Calculations on Ba2SnTe4 (P21, #4) with r2SCAN+rVV10 yield a volumetric mass density of 5.37 g/cm³, a formation energy with respect to competing phases of 31 meV atom⁻¹ and a cohesive energy of 3.85 eV/atom.

Calculations on CsLaRu4As4 (P4/mmm, #123) with r2SCAN yield a volumetric mass density of 7.37 g/cm³, a formation energy with respect to competing phases of -7 meV atom⁻¹, a cohesive energy of 4.82 eV/atom and a DOS at the Fermi level of 0.38 per eV per atom.

With r2SCAN, we obtain for ZrV2N3 (Immm, #71) a volumetric mass density of 6.35 g/cm³, a formation energy with respect to competing phases of 86 meV atom⁻¹, a cohesive energy of 6.37 eV/atom and a DOS at the Fermi level of 0.27 per eV per atom.

With r2SCAN, we obtain for Pd2Cu10AgAu11 (P-4m2, #115) a volumetric mass density of 14.63 g/cm³, a formation energy with respect to competing phases of 1 meV atom⁻¹, a cohesive energy of 3.74 eV/atom and a DOS at the Fermi level of 0.26 per eV per atom.

With r2SCAN, we obtain for MgTiTeO6 (P-31c, #163) a volumetric mass density of 4.90 g/cm³, a formation energy with respect to competing phases of 55 meV atom⁻¹ and a cohesive energy of 5.11 eV/atom.

With r2SCAN+rVV10, we obtain for AuIn31P31I (R3m, #160) a volumetric mass density of 4.89 g/cm³, a formation energy with respect to competing phases of 23 meV atom⁻¹ and a cohesive energy of 3.41 eV/atom.

With r2SCAN, we obtain for MgTi2N3 (C2/m, #12) a volumetric mass density of 4.67 g/cm³, a formation energy with respect to competing phases of -8 meV atom⁻¹, a cohesive energy of 5.95 eV/atom and a DOS at the Fermi level of 0.21 per eV per atom.

With r2SCAN+rVV10, we obtain for CsInSbTe (P-1, #2) a volumetric mass density of 5.02 g/cm³ and a cohesive energy of 2.86 eV/atom.

With r2SCAN, we obtain for Ni5Pt4 (I4/mmm, #139) a volumetric mass density of 15.41 g/cm³, a formation energy with respect to competing phases of 24 meV atom⁻¹, a cohesive energy of 5.21 eV/atom and a DOS at the Fermi level of 1.22 per eV per atom.

With r2SCAN, we obtain for ordered Hf1.5Zr2.5N (Ibam, #72) a volumetric mass density of 9.02 g/cm³, a formation energy with respect to competing phases of 110 meV atom⁻¹, a cohesive energy of 6.44 eV/atom and a DOS at the Fermi level of 0.83 per eV per atom.

In the lab, Al2TiO5 (tialite, Cmcm) shows a density of 3770 kg/m³. With r2SCAN, we obtain for aluminum titanate (Pnma, #62) a volumetric mass density of 3.70 g/cm³, a formation energy with respect to competing phases of 41 meV atom⁻¹ and a cohesive energy of 6.53 eV/atom.

Calculations on TlYW2O8 (I-4, #82) with r2SCAN yield a volumetric mass density of 7.62 g/cm³, a formation energy with respect to competing phases of 111 meV atom⁻¹ and a cohesive energy of 6.20 eV/atom.

With r2SCAN, we obtain for SrLaO2(O2) (Cm, #8) a volumetric mass density of 4.85 g/cm³, a formation energy with respect to competing phases of 90 meV atom⁻¹ and a cohesive energy of 5.38 eV/atom.

Calculations on Cs5BC5 (C2221, #20) with r2SCAN+rVV10 yield a volumetric mass density of 2.47 g/cm³, a formation energy with respect to competing phases of 57 meV atom⁻¹, a cohesive energy of 4.49 eV/atom and a DOS at the Fermi level of 0.41 per eV per atom.

With r2SCAN, we obtain for TiCu4Po4 (P-43m, #215) a volumetric mass density of 8.03 g/cm³, a formation energy with respect to competing phases of 132 meV atom⁻¹ and a cohesive energy of 3.27 eV/atom.

With r2SCAN, we obtain for MnRuRh2GaSi (P3m1, #156) a volumetric mass density of 9.63 g/cm³, a formation energy with respect to competing phases of 29 meV atom⁻¹, a cohesive energy of 5.32 eV/atom and a DOS at the Fermi level of 0.21 per eV per atom.